First-principles data

formula	symmetry	case	method	hole mass (harmonic mean over directions) [m_e]
trigonal Ge3ZrSn2O9	#164	-	AM05	1.788
orthorhombic Hf3SnO8	#25	uniaxial [100] strain of -1%	DFT (PBEsol)	1.374